formula; case; theory; remark; s contribution to the local spin moment in the PAW sphere [electrons]; p spin population ρp inside the atom's PAW sphere [electrons]; spin-up minus spin-down d occupation in the atom's PAW sphere [electrons]
low-density a-InGaZnO₄ (ρ = 5.24 g/cm³); "In atom (neighbours O at 2.02, 2.11, 2.14, 2.24 and 2.26 Å; nearest metal Zn at 3.11 Å; 3.12 Å from the defect) at an O vacancy holding two H (charge +1; as two H on metals; the missing O was bonded to 2 Ga and 2 Zn; nearest metals Ga at 1.8 Å, Zn at 2.1 Å, Ga at 2.7 Å, Zn at 3.0 Å and Zn at 3.6 Å)"; HSE06 on r2SCAN geometries; "a learned potential made the glass; the structure isn't a minimum in HSE06; this form is never the stable one in HSE06"; -0.001; -0.002; 0.000